Simulation summary

[HSE] HfZrO4 (HZO) in Cmmm, No. 65, In_Zr defect: In–O nearest-neighbour bond length for charge +1 = 2.04 Å, displacement of In from the lattice site in charge state +1 = 0.33 Å, In–O nearest-neighbour bond length for charge 0 = 2.12 Å, displacement of In from the lattice site in charge state 0 = 0.11 Å, In–O nearest-neighbour bond length for charge -1 = 2.15 Å, displacement of In from the lattice site in charge state -1 = 0.00 Å
[r2SCAN ΔSCF] zinc-blende gallium arsenide, Si_As defect, charge -1, atom: Ga with 1 Si at 2.37 Å and 3 As at 2.47 Å, 2.4 Å from the defect (remark: such values missed their lab check, which had only other elements; one k-point can split like atoms by about 0.3 eV): Ga 2p core-level shift relative to the perfect crystal = -0.60 eV, initial-state contribution to the Ga 2p core-level shift relative to the perfect crystal = -0.56 eV, ΔEB(Ga 2p) due to final-state effects (vs. the pristine host) = -0.04 eV
[HSE06 on r2SCAN geometries] a-InGaO (In:Ga = 1:2), H atom (neighbours Ga at 1.63 Å (which has 4 O), Ga at 1.84 Å (5 O); nearest O at 2.43 and 2.49 Å) at an O vacancy holding one H (charge -1; as H on metal; the missing O was bonded to 2 In and 2 Ga; nearest metals Ga at 1.9 Å, Ga at 2.4 Å, In at 2.5 Å, In at 2.6 Å and In at 2.7 Å) (remark: such values missed their lab check, which had only other elements; a learned potential made the glass; metals trap two of the electrons, and in HSE06 such forms are almost never as stable as charge +1): C_Q(²H) = 0.085 MHz, electric-field-gradient (EFG) asymmetry η = 0.11
[r2SCAN+rVV10] Cu2O(100) with 5.6 bridging OH per 100 Å² (model for the native oxide on copper), reaction Ru(acac)2(CO)2 → Ru(acac)(CO)2* + acac* (Ru(acac)2(CO)2 = bis(acetylacetonato)dicarbonylruthenium), 1.43 nm² supercell: length of the new Ru-O bond in the product = 2.11 Å, length of the new O-Cu bond in the product = 2.17 Å
[scalar-relativistic Hartree-Fock] an isolated pair of neutral As and In atoms, lowest electronic state found, classical scattering by the repulsive part of the potential, by centre-of-mass energy (remark: not checked against measurements): MTCS at 100 eV = 4.61 Å², MTCS at 300 eV = 2.96 Å², MTCS at 1000 eV = 1.66 Å², MTCS at 3000 eV = 0.864 Å²
[r²SCAN] diffusion of the Co self-interstitial along the coincidence interface of Si-terminated CoSi2(111) with Ta-terminated WC-type TaN(0001), 7:12 coincidence cell, rotation angle 10.9°, TaN strained by -2.2% and -2.2% (remark: this method missed its lab check; an idealized interface; may depend on the cell's width): segregation energy referenced to the identical defect in bulk CoSi2 (negative values favor segregation) = 0.05 eV
[GGA-PBEsol] polar orthorhombic (Pca21) ZrO2 with Ca on 3.12% of the cation sites and compensating vacancies on 1.56% of the O sites, (111) thin film, +2% epitaxial strain, one Zr31CaO63 SQS supercell, lowest unconstrained path found for ferroelectric switching of 32 f.u. (remark: not checked against measurements): polarization reversal barrier = 13.0 meV per formula unit
[optB88-vdW//rev-vdW-DF2] elementary step Si3H8* → SiH3SiH2SiH2* + H* on the Si-terminated (011) surface of MnP-type RhSi (axes b < a < c) (remark: not checked against measurements): reaction energy with each species adsorbed separately = -1.17 eV